crystal & symmetry & system & functional & remark & result \\
\hline
ScInS2 & R-3m & (0001) surface & r²SCAN+rVV10 & may be polar & E_surf 0.67 J m-2 \\
AgCuMgSiTe4 & I-4 & - & a search for surface states (r²SCAN+rVV10) & a learned potential puts a cut that couldn't be used 0.11 J/m² lower & calculated total extent of surface states into the band gap 0.00 eV; calculated in-gap extent of occupied surface states above the bulk VBM 0.00 eV; calculated band gap narrowing due to unoccupied surface states 0.00 eV \\